Cu2CoI4 in I-42m / TASK / total magnetic moment per atom: 0.00 μB/atom
Pd2CuGa in P4/mmm / LDA (VWN) / density of states within about 0.2 eV of the Fermi energy: 0.181 states/eV per atom / mean carrier speed at the Fermi energy: 5.975 10⁵ m/s
L12 Mn<sub>3</sub>Ge in Pm-3m / PBEsol+DMFT / largest paramagnetic-state d-shell local moment at long times: 2.836 μB / largest unscreened (instantaneous) d-shell local moment: 3.200 μB
ZrAl3-type Pd3In in I4/mmm / SOGGA (remark: doubtful: the average over energy may be far from the value at the Fermi level itself, and can even change the other way) / density of states within about 0.2 eV of the Fermi energy: 0.532 states/eV per atom
In<sub>3</sub>Ga<sub>2</sub>AlN<sub>6</sub> in Pmm2 / DFT-r2SCAN / formation energy: -0.47 eV atom⁻¹
WRu<sub>2</sub>Cu in P4/mmm / RPA@r2SCAN (remark: doubtful: it includes the strain energy of another functional's geometry) / formation energy: 0.25 eV atom⁻¹
Cd<sub>2</sub>HgSSe<sub>2</sub> in Cmc2<sub>1</sub> / M05 / computed energy band gap: 2.38 eV
SrNiGe3 in I4mm / DFT-PBEsol / ρ(300 K): 17.9 μΩ cm